First-principles data

When orthorhombic Ta4Ga2N(010) [Pbam, No. 55] (14.7 Å film) is calculated with hybrid DFT (HSE06), the density of electronic states g(E) within roughly 0.2 eV on either side of the Fermi level is 0.360 states/eV per atom.